First-principles data

Within r²SCAN, DyHO (I4/mmm) is found to have a density ρ of 7.26 g/cm3.
Within r²SCAN, LiCaVO4 (I-4) is found to have an E_f of -2.84 eV atom⁻¹.
CsRb2AuF4 (P-3m1) was studied in r²SCAN, where its total magnetic moment per atom equals 0.00 μ_B/atom.
Within r²SCAN, La6CoBi2 (P21/c) is found to have an atomic volume of 34.1 Å3/atom.
Within r²SCAN+U, Cr5O12 (Pbcn) is found to have a maximum local magnetic moment of 2.27 μ_B, a μ_0M of 0.00 T and a ferromagnetic stabilization energy relative to the lowest competing magnetic order of -20 meV per magnetic atom.
Within GGA-PBE, A15 V3As is found to have an E_f of -0.45 eV atom⁻¹.
BaIn2Se4 (P4/nbm) (gap: HSE06, wavelength: 589, thickness: 500) was studied in r²SCAN with independent particles and HSE06's gap, at 589 nm, where its refractive index n at 589 nm (below the direct band gap) equals 2.56 and its Δn at 589 nm (for hν < direct E_g) equals 0.211.
KCu4Se4 (Cmmm) was studied in r²SCAN, where its E_f equals -0.44 eV atom⁻¹.